Computed values

aqueous [Bi(C2H5O7P2)(H2O)4] complex, roughly pentagonal bipyramidal, singlet, ligand bound by 1 alcohol O and 2 phosphoryl O, protonated at phosphoryl O ×2; ligand, in any protonation state: 1-hydroxyethane-1,1-diphosphonate | ωB97M-V/SMD//B3LYP-D4 with no outer waters | WBI for Bi–O (ligand alcohol donor) 0.56 | WBO(Bi–O, ligand phosphoryl) 0.35 | lowest Bi–OH2 Wiberg bond index 0.14 | highest WBI among the Bi–H2O bonds 0.20